When LaCuGe (P-6m2) (+1.5% biaxial strain in the (0001) plane) is calculated with PBEsol+SOC (remark: without LO-TO splitting), the highest Γ-point phonon frequency is 206 cm⁻¹.